Relaxed structures from a DFT study of Ga on W's site at the ⟨100⟩ edge dislocation in W (Im-3m)

They can include metastable forms and reference structures, such as a clean host or a free molecule. Learned potentials proposed many of the starting structures, and made any amorphous part.

The defect in the dipole's cell (GaW587), relaxed in PBEsol with the first 380 atoms held:
588
Lattice="33.445 0 0 0.0809 31.2054 2.2307 0 0 8.9226" pbc="T T T"
W 2.45 0.112 2.232
W 15.821 0.064 2.232
W 5.795 0.27 2.232
W 12.425 0.322 2.232
W 9.115 0.389 2.233
W 24.232 1.835 2.231
W 20.968 1.888 2.232
W 27.504 1.912 2.231
W 30.802 2.045 2.232
W 17.658 2.068 2.232
W 0.664 2.185 2.232
W 3.999 2.333 2.232
W 14.274 2.309 2.232
W 7.396 2.539 2.232
W 10.779 2.627 2.232
W 22.636 4.068 2.231
W 25.859 4.076 2.231
W 19.402 4.161 2.232
W 29.096 4.163 2.231
W 16.137 4.323 2.232
W 32.348 4.284 2.231
W 2.171 4.414 2.232
W 12.809 4.541 2.233
W 5.481 4.56 2.232
W 8.957 4.834 2.232
W 21.084 6.326 2.231
W 24.266 6.288 2.231
W 27.449 6.329 2.231
W 17.896 6.437 2.232
W 30.641 6.422 2.231
W 0.392 6.541 2.232
W 14.69 6.59 2.232
W 3.595 6.667 2.232
W 11.393 6.681 2.233
W 6.807 6.814 2.232
W 22.718 8.534 2.231
W 25.854 8.534 2.232
W 19.59 8.608 2.232
W 28.993 8.598 2.231
W 16.487 8.743 2.232
W 32.126 8.707 2.232
W 1.792 8.837 2.232
W 13.454 8.913 2.232
W 4.85 8.987 2.232
W 7.802 9.185 2.233
W 10.563 9.183 2.232
W 21.205 10.814 2.231
W 24.3 10.77 2.231
W 27.401 10.803 2.231
W 18.135 10.932 2.232
W 30.495 10.9 2.231
W 0.12 11.032 2.232
W 15.109 11.109 2.232
W 3.159 11.185 2.232
W 12.132 11.34 2.232
W 6.156 11.366 2.233
W 9.147 11.52 2.232
W 31.969 13.237 2.232
W 16.683 13.304 2.232
W 1.557 13.392 2.232
W 13.679 13.516 2.232
W 4.576 13.559 2.232
W 7.603 13.698 2.233
W 10.657 13.694 2.232
W 33.437 15.603 2.232
W 3.022 15.76 2.233
W 6.063 15.893 2.233
W 9.124 15.944 2.233
W 12.184 15.875 2.233
W 1.46 17.969 2.232
W 4.512 18.101 2.233
W 13.72 18.072 2.232
W 7.584 18.179 2.233
W 10.661 18.172 2.233
W 2.935 20.306 2.233
W 6.028 20.403 2.233
W 9.13 20.437 2.233
W 12.224 20.392 2.233
W 4.436 22.608 2.233
W 7.576 22.673 2.232
W 10.712 22.672 2.233
W 2.789 24.784 2.233
W 5.981 24.877 2.233
W 9.164 24.918 2.233
W 12.345 24.88 2.233
W 1.082 26.922 2.233
W 4.334 27.044 2.233
W 14.027 27.045 2.232
W 7.571 27.131 2.233
W 10.794 27.138 2.233
W 32.765 29.021 2.232
W 15.771 29.138 2.232
W 2.628 29.161 2.232
W 5.926 29.295 2.233
W 12.462 29.318 2.232
W 9.198 29.371 2.233
W 17.608 31.142 2.232
W 30.98 31.095 2.232
W 0.782 0.036 4.463
W 4.119 0.189 4.463
W 14.101 0.205 4.463
W 7.46 0.346 4.463
W 10.766 0.388 4.463
W 22.601 1.844 4.462
W 25.863 1.861 4.462
W 19.317 1.969 4.462
W 29.15 1.976 4.462
W 32.454 2.115 4.462
W 15.971 2.182 4.463
W 2.324 2.257 4.463
W 5.684 2.424 4.463
W 12.457 2.529 4.462
W 9.075 2.605 4.463
W 21.022 4.102 4.462
W 24.245 4.059 4.462
W 27.475 4.113 4.462
W 17.77 4.238 4.462
W 30.719 4.221 4.462
W 0.532 4.348 4.462
W 14.488 4.428 4.463
W 3.808 4.481 4.462
W 7.179 4.674 4.463
W 10.594 4.912 4.462
W 22.674 6.297 4.462
W 25.855 6.3 4.462
W 19.489 6.374 4.462
W 29.042 6.37 4.462
W 16.29 6.512 4.463
W 32.237 6.48 4.462
W 1.988 6.603 4.462
W 5.187 6.731 4.463
W 13.061 6.655 4.463
W 8.479 6.904 4.462
W 24.284 8.525 4.462
W 21.151 8.563 4.462
W 27.423 8.559 4.462
W 30.56 8.65 4.462
W 18.032 8.67 4.462
W 0.24 8.77 4.463
W 14.951 8.826 4.463
W 3.329 8.908 4.463
W 11.968 9.009 4.462
W 6.335 9.067 4.464
W 9.197 9.36 4.463
W 22.75 10.782 4.462
W 25.85 10.777 4.462
W 28.95 10.845 4.462
W 19.666 10.865 4.462
W 16.614 11.014 4.463
W 32.033 10.962 4.462
W 1.644 11.107 4.463
W 13.614 11.212 4.463
W 4.661 11.273 4.463
W 7.637 11.475 4.463
W 10.658 11.481 4.463
W 0.043 13.313 4.463
W 15.179 13.408 4.463
W 3.068 13.475 4.463
W 6.085 13.639 4.463
W 12.176 13.619 4.463
W 9.13 13.722 4.463
W 1.507 15.683 4.463
W 4.54 15.831 4.463
W 13.7 15.797 4.463
W 7.59 15.933 4.464
W 10.656 15.926 4.463
W 2.984 18.04 4.463
W 12.194 18.133 4.463
W 6.046 18.15 4.464
W 9.123 18.187 4.464
W 4.48 20.361 4.463
W 7.579 20.429 4.463
W 10.68 20.424 4.464
W 2.869 22.557 4.463
W 6.007 22.647 4.463
W 12.279 22.643 4.463
W 9.146 22.681 4.463
W 4.387 24.836 4.464
W 7.574 24.906 4.463
W 10.756 24.91 4.463
W 2.711 26.986 4.463
W 5.955 27.093 4.463
W 9.185 27.148 4.463
W 12.408 27.104 4.463
W 0.975 29.091 4.463
W 4.28 29.231 4.463
W 14.113 29.237 4.463
W 7.566 29.345 4.463
W 10.829 29.363 4.463
W 32.647 31.17 4.463
W 2.45 0.112 6.693
W 15.821 0.064 6.694
W 5.795 0.27 6.694
W 12.425 0.322 6.694
W 9.115 0.389 6.694
W 24.232 1.835 6.693
W 20.968 1.888 6.693
W 27.504 1.912 6.693
W 30.802 2.045 6.693
W 17.658 2.068 6.693
W 0.664 2.185 6.693
W 3.999 2.333 6.693
W 14.274 2.309 6.694
W 7.396 2.539 6.694
W 10.779 2.627 6.694
W 22.636 4.068 6.693
W 25.859 4.076 6.693
W 19.402 4.161 6.693
W 29.096 4.163 6.693
W 16.137 4.323 6.693
W 32.348 4.284 6.693
W 2.171 4.414 6.693
W 12.809 4.541 6.694
W 5.481 4.56 6.694
W 8.957 4.834 6.694
W 21.084 6.326 6.693
W 24.266 6.288 6.693
W 27.449 6.329 6.693
W 17.896 6.437 6.693
W 30.641 6.422 6.693
W 0.392 6.541 6.693
W 14.69 6.59 6.693
W 3.595 6.667 6.693
W 11.393 6.681 6.694
W 6.807 6.814 6.693
W 22.718 8.534 6.693
W 25.854 8.534 6.693
W 19.59 8.608 6.693
W 28.993 8.598 6.693
W 16.487 8.743 6.693
W 32.126 8.707 6.693
W 1.792 8.837 6.693
W 13.454 8.913 6.693
W 4.85 8.987 6.694
W 7.802 9.185 6.694
W 10.563 9.183 6.694
W 21.205 10.814 6.693
W 24.3 10.77 6.692
W 27.401 10.803 6.693
W 18.135 10.932 6.693
W 30.495 10.9 6.693
W 0.12 11.032 6.693
W 15.109 11.109 6.693
W 3.159 11.185 6.693
W 12.132 11.34 6.693
W 6.156 11.366 6.694
W 9.147 11.52 6.694
W 31.969 13.237 6.693
W 16.683 13.304 6.693
W 1.557 13.392 6.693
W 13.679 13.516 6.694
W 4.576 13.559 6.694
W 7.603 13.698 6.694
W 10.657 13.694 6.694
W 33.437 15.603 6.694
W 3.022 15.76 6.694
W 6.063 15.893 6.694
W 9.124 15.944 6.694
W 12.184 15.875 6.694
W 1.46 17.969 6.694
W 4.512 18.101 6.694
W 13.72 18.072 6.694
W 7.584 18.179 6.694
W 10.661 18.172 6.694
W 2.935 20.306 6.694
W 6.028 20.403 6.694
W 9.13 20.437 6.694
W 12.224 20.392 6.694
W 4.436 22.608 6.694
W 7.576 22.673 6.694
W 10.712 22.672 6.694
W 2.789 24.784 6.694
W 5.981 24.877 6.694
W 9.164 24.918 6.694
W 12.345 24.88 6.694
W 1.082 26.922 6.694
W 4.334 27.044 6.694
W 14.027 27.045 6.694
W 7.571 27.131 6.694
W 10.794 27.138 6.694
W 32.765 29.021 6.693
W 15.771 29.138 6.694
W 2.628 29.161 6.694
W 5.926 29.295 6.694
W 12.462 29.318 6.694
W 9.198 29.371 6.694
W 17.608 31.142 6.693
W 30.98 31.095 6.693
W 0.782 0.036 8.924
W 4.119 0.189 8.924
W 14.101 0.205 8.925
W 7.46 0.346 8.925
W 10.766 0.388 8.925
W 22.601 1.844 8.924
W 25.863 1.861 8.924
W 19.317 1.969 8.924
W 29.15 1.976 8.924
W 32.454 2.115 8.924
W 15.971 2.182 8.924
W 2.324 2.257 8.924
W 5.684 2.424 8.925
W 12.457 2.529 8.924
W 9.075 2.605 8.925
W 21.022 4.102 8.924
W 24.245 4.059 8.924
W 27.475 4.113 8.924
W 17.77 4.238 8.924
W 30.719 4.221 8.924
W 0.532 4.348 8.924
W 14.488 4.428 8.925
W 3.808 4.481 8.924
W 7.179 4.674 8.924
W 10.594 4.912 8.924
W 22.674 6.297 8.924
W 25.855 6.3 8.924
W 19.489 6.374 8.924
W 29.042 6.37 8.923
W 16.29 6.512 8.924
W 32.237 6.48 8.924
W 1.988 6.603 8.924
W 5.187 6.731 8.925
W 13.061 6.655 8.925
W 8.479 6.904 8.924
W 24.284 8.525 8.924
W 21.151 8.563 8.924
W 27.423 8.559 8.924
W 30.56 8.65 8.924
W 18.032 8.67 8.924
W 0.24 8.77 8.924
W 14.951 8.826 8.924
W 3.329 8.908 8.924
W 11.968 9.009 8.924
W 6.335 9.067 8.925
W 9.196 9.36 8.925
W 22.75 10.782 8.924
W 25.85 10.777 8.924
W 28.95 10.845 8.924
W 19.666 10.865 8.924
W 16.614 11.014 8.925
W 32.033 10.962 8.924
W 1.644 11.107 8.925
W 13.614 11.212 8.924
W 4.661 11.273 8.925
W 7.637 11.475 8.925
W 10.658 11.481 8.925
W 0.043 13.313 8.925
W 15.179 13.408 8.924
W 3.068 13.475 8.924
W 6.085 13.639 8.925
W 12.176 13.619 8.925
W 9.13 13.722 8.925
W 1.507 15.683 8.924
W 4.54 15.831 8.924
W 13.7 15.797 8.924
W 7.59 15.933 8.924
W 10.656 15.926 8.924
W 2.984 18.04 8.924
W 12.194 18.133 8.924
W 6.046 18.15 8.924
W 9.123 18.187 8.924
W 4.48 20.361 8.924
W 7.579 20.429 8.924
W 10.68 20.424 8.924
W 2.869 22.557 8.924
W 6.007 22.647 8.924
W 12.279 22.643 8.924
W 9.146 22.681 8.924
W 4.387 24.836 8.924
W 7.574 24.906 8.924
W 10.756 24.91 8.924
W 2.711 26.986 8.924
W 5.955 27.093 8.924
W 9.185 27.148 8.924
W 12.408 27.104 8.924
W 0.975 29.091 8.924
W 4.28 29.231 8.924
W 14.113 29.237 8.924
W 7.566 29.345 8.924
W 10.829 29.363 8.924
W 32.647 31.17 8.924
W 22.768 13.034 2.231
W 25.846 13.026 2.231
W 19.71 13.136 2.232
W 28.918 13.104 2.232
W 21.245 15.336 2.229
W 24.305 15.259 2.232
W 27.368 15.311 2.229
W 30.409 15.447 2.232
W 18.221 15.511 2.232
W 15.211 15.705 2.232
W 22.773 17.513 2.232
W 25.827 17.501 2.233
W 28.851 17.649 2.23
W 19.758 17.705 2.23
W 31.87 17.817 2.231
W 16.753 17.909 2.231
W 24.287 19.681 2.22
W 27.272 19.835 2.233
W 21.317 19.885 2.232
W 30.265 20.026 2.229
W 18.336 20.107 2.229
W 33.306 20.176 2.232
W 15.302 20.277 2.232
W 22.922 22.046 2.227
W 25.612 21.992 2.24
W 28.558 22.221 2.225
W 20.016 22.302 2.227
W 31.627 22.371 2.23
W 1.3 22.5 2.232
W 16.959 22.465 2.232
W 13.844 22.598 2.231
W 26.589 24.383 2.23
W 22.047 24.535 2.224
W 29.819 24.538 2.231
W 18.749 24.617 2.232
W 33.032 24.666 2.232
W 15.537 24.767 2.232
W 24.475 26.375 2.238
W 27.933 26.637 2.23
W 20.615 26.672 2.229
W 31.252 26.79 2.231
W 17.293 26.882 2.232
W 22.65 28.577 2.229
W 26.033 28.667 2.229
W 19.152 28.899 2.23
W 29.426 28.87 2.232
W 24.314 30.817 2.231
W 21.003 30.885 2.232
W 27.633 30.936 2.231
W 24.306 13.018 4.462
W 21.235 13.075 4.462
W 27.383 13.056 4.462
W 18.192 13.214 4.462
W 30.446 13.166 4.462
W 22.773 15.281 4.462
W 25.839 15.27 4.462
W 19.73 15.415 4.462
W 28.89 15.374 4.462
W 31.923 15.524 4.463
W 16.717 15.607 4.462
W 24.3 17.489 4.462
W 21.256 17.592 4.462
W 27.346 17.562 4.462
W 30.36 17.735 4.462
W 18.257 17.809 4.462
W 33.385 17.895 4.462
W 15.242 17.998 4.463
W 22.776 19.722 4.462
W 25.795 19.717 4.462
W 28.763 19.938 4.462
W 19.834 20.01 4.462
W 31.781 20.102 4.463
W 1.394 20.245 4.463
W 16.826 20.196 4.462
W 13.768 20.342 4.462
W 24.243 21.819 4.462
W 27.092 22.141 4.461
W 21.484 22.213 4.463
W 30.091 22.3 4.463
W 18.492 22.384 4.462
W 33.183 22.438 4.463
W 15.405 22.537 4.463
W 24.932 24.301 4.463
W 28.225 24.474 4.462
W 20.376 24.557 4.462
W 31.431 24.604 4.463
W 1.189 24.727 4.463
W 17.146 24.694 4.462
W 13.943 24.832 4.462
W 22.836 26.293 4.463
W 26.235 26.531 4.462
W 29.613 26.724 4.462
W 18.941 26.781 4.462
W 32.894 26.858 4.463
W 15.661 26.967 4.463
W 24.353 28.605 4.462
W 20.971 28.679 4.463
W 27.742 28.78 4.462
W 31.102 28.948 4.462
W 17.457 29.024 4.462
W 22.662 30.818 4.462
W 25.969 30.861 4.462
W 19.328 31.001 4.462
W 29.31 31.016 4.462
W 22.768 13.034 6.693
W 25.846 13.026 6.693
W 19.71 13.136 6.693
W 28.918 13.104 6.692
W 21.245 15.336 6.695
W 24.305 15.259 6.692
W 27.368 15.311 6.695
W 30.409 15.447 6.692
W 18.221 15.51 6.693
W 15.211 15.705 6.693
W 22.773 17.513 6.692
W 25.827 17.501 6.691
W 28.851 17.649 6.694
W 19.758 17.705 6.695
W 31.87 17.817 6.693
W 16.753 17.909 6.694
W 24.287 19.681 6.705
W 27.272 19.836 6.691
W 21.317 19.884 6.693
W 30.265 20.026 6.696
W 18.336 20.107 6.696
W 33.307 20.176 6.693
W 15.302 20.277 6.693
W 22.921 22.044 6.698
W 25.612 21.994 6.683
W 28.558 22.22 6.699
W 20.016 22.302 6.698
W 31.627 22.371 6.695
W 1.3 22.5 6.694
W 16.959 22.465 6.693
W 13.844 22.598 6.694
W 26.59 24.384 6.694
W 22.047 24.535 6.699
W 29.819 24.538 6.695
W 18.749 24.617 6.693
W 33.032 24.665 6.693
W 15.537 24.767 6.693
W 24.475 26.375 6.686
W 27.933 26.637 6.694
W 20.615 26.672 6.694
W 31.252 26.79 6.694
W 17.293 26.882 6.693
W 22.65 28.578 6.695
W 26.033 28.667 6.695
W 19.152 28.899 6.694
W 29.426 28.87 6.693
W 24.314 30.817 6.693
W 21.004 30.885 6.693
W 27.633 30.936 6.693
W 24.306 13.019 8.923
W 21.234 13.075 8.923
W 27.384 13.056 8.923
W 18.192 13.216 8.924
W 30.446 13.167 8.924
W 22.771 15.279 8.923
W 25.84 15.269 8.923
W 19.729 15.413 8.924
W 28.892 15.371 8.923
W 31.925 15.525 8.924
W 16.715 15.608 8.924
W 24.298 17.471 8.923
W 21.259 17.596 8.923
W 27.343 17.561 8.923
W 30.357 17.734 8.924
W 18.259 17.809 8.924
W 33.384 17.896 8.924
W 15.242 17.999 8.924
W 22.788 19.734 8.924
W 25.784 19.715 8.923
W 28.759 19.938 8.923
W 19.841 20.016 8.924
W 31.779 20.104 8.924
W 1.394 20.245 8.925
W 16.829 20.2 8.924
W 13.769 20.343 8.924
Ga 24.258 21.853 8.923
W 27.004 22.137 8.923
W 21.561 22.223 8.925
W 30.065 22.301 8.924
W 18.518 22.387 8.923
W 33.179 22.438 8.924
W 15.411 22.536 8.924
W 24.881 24.306 8.925
W 28.226 24.467 8.923
W 20.377 24.552 8.923
W 31.43 24.602 8.924
W 1.19 24.726 8.924
W 17.144 24.692 8.924
W 13.942 24.832 8.924
W 22.845 26.268 8.924
W 26.222 26.511 8.923
W 29.604 26.721 8.924
W 18.94 26.778 8.923
W 32.892 26.856 8.924
W 15.661 26.966 8.924
W 24.354 28.602 8.923
W 20.971 28.679 8.924
W 27.74 28.777 8.923
W 31.102 28.947 8.924
W 17.458 29.025 8.924
W 22.662 30.819 8.923
W 25.969 30.862 8.923
W 19.328 31.002 8.924
W 29.307 31.014 8.923
